According to r2SCAN, polar orthorhombic (Pca21) HfO2 with Sc on 6.25% of the cation sites and compensating vacancies on 1.56% of the O sites ((111) film at -2% biaxial strain, one quasi-random Hf30Sc2O63 cell, uniform polarization reversal with oxygen crossing the cation planes, through Pbcm) (remark: the same calculation in r2SCAN+rVV10 missed its lab check; real films switch at far lower fields) has a homogeneous-switching coercive field from the path's steepest slope, forward of 19.7 MV/cm and an Ec (intrinsic, max. path slope, backward) of 20.8 MV/cm.

At the harmonic transition-state theory on optB88-vdW//rev-vdW-DF2 level, CH3CH2I* dissociation to C2H5* + I* on CO/Rh(111) with 9.9 CO species/nm² (supercell area of 1.01 nm²) (remark: the same calculation in rev-vdW-DF2 missed its lab check on clean surfaces' barriers) shows a log10 k_fwd (s⁻¹) at 200 °C of 3.0, a log10 k_fwd (s⁻¹) at 300 °C of 4.6, a log10 k_fwd (s⁻¹) at 400 °C of 5.8 and a lg(k_rev/s⁻¹) at 300 °C, site-normalised, unit coverages of 4.4.

According to r2SCAN+rVV10, Cl/GaAs(110) with 13.3 Cl atoms nm⁻² adsorbed on the originally clean surface (1.35 nm² supercell) (remark: a rebuilt layer, which a real surface needn't reach) has a broken backbonds per supercell of 20.

At the ωB97M-V/SMD//B3LYP-D4 level, the breaking of the Al-N bond in a cluster model of AlN, Al(OH)F(H2O)-NHAl(OH)2(H2O), by HF with H3O⁺ participation in the aqueous phase (route starting with metal binding of the new group, in 1 M pre-associated etchant with 3 extra explicit solvent waters) (remark: this method missed its lab check; the metal has fewer neighbors than in many solids, so may react far more easily than its film; the metal may hold too few waters; ωB97M-V's barriers on metals are below measured ones; forms with a further bridge, which can be much lower, were left out) shows a Δ‡G at 25 °C (greatest increase from the reactants or any preceding local minimum) of 53.2 kJ mol⁻¹ and a common logarithm of the transition-state theory (TST) rate per bond per second with 1 molar pre-associated etchant at 25 °C of 3.5.